Calculated properties

ScN (P63/mmc) | GGA-PBEsol | density 4.236 g/cm³ | mean distance to the nearest neighbour 2.264 Å | lattice constant a 3.123 Å | lattice constant c 5.474 Å | shortest distance from Sc to another atom 2.264 Å; vs measured: ScN (cubic, Fm-3m): density = 4.21 g/cm³ (theoretical density)
Ga$_{2}$AlAs$_{3}$ (Imm2, No. 44), +1.5% biaxial strain in the (001) plane, other dimensions held | r²SCAN | energy relative to the unstrained cell 5.221 meV/atom | mean in-plane stress, positive in tension 2.368 GPa
zirconium(IV) nitride (I$\bar{4}$3d, No. 220) | GGA-PBE | formation energy -1.59 eV per atom
Bi2S3, sheet, on the lattice of Bi2Se3 | GGA-PBE | calculated smallest direct gap 1.329 eV
WMoTe4, sheet, +1.6% biaxial strain in its plane | Stillinger-Weber (force field) | energy relative to the unstrained cell 5.973 meV/atom | mean in-plane stress, positive in tension 1.573 N/m
Ti (Im-3m) | GFN1-xTB (tight binding) (remark: doubtful: the cell is unstable against strain in DFT) | elastic constant C11 106.8 GPa | elastic constant C12 150.7 GPa | elastic constant C44 93.13 GPa
ilmenite-type manganese metastannate (R$\bar{3}$, No. 148), +1.5% shear strain between [11-20] and [0001] | GGA-PBEsol (remark: not the ground state) | largest spin moment on one atom 4.435 μB | energy relative to the unstrained cell 0.312 meV/atom | shear stress 0.562 GPa
Ti$_{4}$Ru$_{5}$Ni (P4/mmm, No. 123) | GGA-PBEsol | formation energy -0.51 eV per atom
SnGeBi2Te5 (P1), P1 order with 56% unlike pairs | PET-OMAD-S (machine-learned potential) | shear modulus (Hill average) 17.51 GPa | Young's modulus (Hill average) 44.20 GPa | highest zone-centre vibration of the computed cell 152.3 cm⁻¹ | energy relative to the Cm order -0.204 meV/atom
ZrOSe (P2$_{1}$3, No. 198) | HSE | calculated smallest direct gap 3.642 eV
Mg$_{3}$Cd$_{2}$ZnSe$_{6}$ (P1, No. 1), P1 order with 60% unlike pairs | DFT-LDA (remark: doubtful: it includes the strain energy of another functional's geometry) | formation energy -0.90 eV per atom
zirconium monosulfide (P4/nmm, No. 129), -2.25% biaxial strain in the (001) plane | r²SCAN (remark: doubtful) | energy relative to the unstrained cell 16.09 meV/atom
zinc-blende ZnS (F-43m), -3.6% biaxial strain in the (001) plane | GGA-PBEsol | energy relative to the unstrained cell 16.22 meV/atom | mean in-plane stress, positive in tension -3.745 GPa
ZrSi$_{3}$O$_{8}$ (C2, No. 5), +4.5% shear strain between [010] and [100] | PET-OMat-S (machine-learned potential) | energy relative to the unstrained cell 3.237 meV/atom | shear stress 1.195 GPa
octalithium plumbate (R$\bar{3}$, No. 148), +6.75% shear strain between [1-100] and [0001] | HSE06@PBE | calculated smallest direct gap 4.102 eV
MgPbPAs (R3m), on the lattice of MgGePAs | revTPSS | density of states within about 0.2 eV of the Fermi level 0.132 states/eV per atom